Calculated properties

H-covered GaP(001)-2×2, reaction Mg(C5H5)2(g) + H* → MgC5H5* + C5H6(g) (exchange with a surface group; the molecule's C atom bonds to the surface group's H atom, and the rest of the molecule stays on the surface) at a surface P atom, one H on each dimer, 1.18 nm² cell
functional: ωB97M-V//r2SCAN+rVV10
remark: not checked against measurements
energy of the adsorbed products relative to the separated reactants, before desorption: -0.16 eV
desorption energy of the gas-phase product: 0.30 eV

Si0.5Ge0.5(100)-(2×1) surface, each dimer atom capped by one H, etch step H(g) → H (on its neighbour Ge), with the surface's Ge-Ge parted (the first reaction of H• near the Si-Ge back bond of (*Ge)(*Si)SiH2; once the site has reacted with 1 H2), near the site: one Ge atom starts bonded to Si at 2.39, Ge at 2.43, Ge at 2.44, Ge at 2.45 Å, 1.22 nm² cell
functional: rev-vdW-DF2//r2SCAN+rVV10
remark: not checked against measurements; one random arrangement of the alloy
energy change from the separated reactants to the product: -1.04 eV

the reaction ZrCpCl3* → ZrCpCl2* + Cl* on Al-terminated D023-ZrAl3(110)
functional: rev-vdW-DF2
remark: this method puts whole depositions too far uphill
ΔEr (each adsorbed species calculated separately): -0.51 eV

cleavage of chlorine from surface-bound NiCl2, with NiCl and Cl both staying adsorbed, on NiAl(100) terminated by aluminum
functional: rev-vdW-DF2
remark: this method puts whole depositions too far uphill
ΔEr (each adsorbed species calculated separately): -0.15 eV

reaction HfCp2N* + H* → HfCpN* + CpH* on Hf/N-terminated HfN(100)
functional: RPBE//rev-vdW-DF2
remark: this method puts whole depositions too far uphill; an adsorbate's ring lies on the surface, and has nearly left its metal
ΔEr (each adsorbed species calculated separately): 0.46 eV

SiH4* → SiH3* + H* on Rh(111) precovered with 11.9 F/nm², A = 1.01 nm²
functional: RPBE//rev-vdW-DF2
remark: not checked against measurements; it may split as it lands; an adsorbed state may be short-lived
ΔEr (each adsorbed species calculated separately): 0.95 eV

elementary step Ti(C6H6)2(NH3)* → Ti(C6H6)2* + NH3* on TiN(100) with mixed N/Ti termination
functional: optB88-vdW//rev-vdW-DF2
remark: this method puts whole depositions too far uphill
ΔEr (each adsorbed species calculated separately): -0.82 eV

α-cristobalite SiO2(101) with a single-silanol density of 4.9 × 10^14 cm⁻², etch step (*NH)2(*O)SiF + HF(g) + NH3(g) → (*NH)(*O)SiF2···*NH2 + NH3(g) (HF adding across the Si-N back bond, with NH3 as the proton's relay; NH in place of two of the site's O neighbours), cell area 1.63 nm²
functional: ωB97M-V//r2SCAN+rVV10 with a CCSD(T) cluster correction
remark: not checked against measurements
net reaction energy including product desorption, relative to the separated reactants: -0.45 eV
ΔE from separated reactants to adsorbed products, prior to desorption: -0.86 eV
desorption energy of the volatile product: 0.41 eV